r²SCAN+rVV10 gives lithium cyanamide (space group I4/mmm, no. 139) a depth of the in-gap state of the self-trapped hole of 1.05 eV and a self-trapping energy EST of a hole of 0.22 eV.
r²SCAN predicts that the B2 LuZn (111) surface has a work function φ of 3.4 eV.
a hydrogen-like model (on r²SCAN+rVV10's band mass) predicts that S_P in Sr3BiP (space group P21/c, no. 14) (remark: a hydrogen-like estimate) has a min(ET − EV, EC − ET) for the deepest defect level in HSE06 of 0.01 eV and a S donor level below the conduction band minimum (HSE06) of 0.01 eV.
r²SCAN+rVV10 predicts that the samarium(III) bromide (001) surface (space group Cmcm, no. 63) has a surface energy σ of 0.2 J m⁻².
r²SCAN for the defects, against the other code's G0W0 band edges gives γ-magnesium orthogermanate a Fermi-level limit for hole doping measured upward from the one-shot GW valence band top of 2.32 eV and an E_CBM(G0W0) − EF at the n-type doping limit of 0.57 eV.
HSE06 gives trigonal zirconium molybdate (space group P-31c, no. 163) a calculated direct band gap of 4.58 eV and a bandgap calculated with spin–orbit coupling (SOC) of 4.46 eV.
r²SCAN gives potassium aluminum sulfate (space group P-3m1, no. 164) a formation enthalpy of -2.0 eV per atom.
r²SCAN predicts that the Ca3AlO (211) surface (space group Pm-3m, no. 221) has a work function φ of 2.8 eV.
r²SCAN predicts that K3AuTe (space group Pnma, no. 62) has a shear modulus G of 7 GPa and an elastic modulus of 19 GPa.
r²SCAN gives the (11-23) surface of Hf3O (space group R-3c) a work function φ of 3.9 eV.
r²SCAN gives the Rb2SiAs2 (100) surface (space group Ibam, no. 72) a surface energy σ of 0.2 J m⁻².
r²SCAN predicts that B2 MnNi has an average formation energy E_f for a vacancy set of 1.29 eV.
evGW0 gives KLiZnO2 (space group C2/m, no. 12) a calculated band gap of 5.2 eV.
r²SCAN gives ReOs (space group P-6m2, no. 187) a ρ of 21.84 g/cc, a formation energy ΔEcp relative to the most competing phases of 12 meV per atom, a cohesive energy Ec of 7.80 eV per atom and an electronic DOS g(EF) of 0.61 per eV per atom.
r²SCAN gives Cu3GaO6 (space group Cmmm) a formation enthalpy of -0.9 eV per atom.
r²SCAN+rVV10 predicts that the (100) surface of Ti3GeO8 (space group Cmmm) has an ionization potential (semilocal DFT) of 7.57 eV and a semi-local DFT electron affinity (EA) of 5.62 eV.